crystal, symmetry, method, result
Zr6GeAs3P2, "C2/m, monoclinic", r²SCAN, interband ε2 (0.5 eV) 84; interband ε2 (0.75 eV) 26; interband ε2 (1 eV) 20; interband ε2 (1.25 eV) 23; interband ε2 (1.5 eV) 19; interband ε2 (2 eV) 15
Ca2Pd3Al, R-3m, r²SCAN, interband ε2 (3 eV) 8.5; interband ε2 (5 eV) 5.0
ScNbC, "Pmmn, orthorhombic", r²SCAN, interband ε2 (3 eV) 9.9; interband ε2 (5 eV) 10
Sc2Pt2Ga3Al, "Cm, monoclinic", r²SCAN, interband ε2 (3 eV) 13; interband ε2 (5 eV) 8.8
PdAu2Bi4, R-3m, r2SCAN+rVV10, interband ε2 (3 eV) 11; interband ε2 (5 eV) 5.7
Mg3Al, "Imm2, orthorhombic", r²SCAN, interband ε2 (3 eV) 3.8; interband ε2 (5 eV) 0.75
CaY2GaN, "P4/mmm, tetragonal", r²SCAN, interband ε2 (0.5 eV) 23; interband ε2 (0.75 eV) 15; interband ε2 (1 eV) 13; interband ε2 (1.25 eV) 12; interband ε2 (1.5 eV) 13; interband ε2 (2 eV) 14
HfZr5, "Cmmm, orthorhombic", r²SCAN, interband ε2 (3 eV) 16; interband ε2 (5 eV) 7.4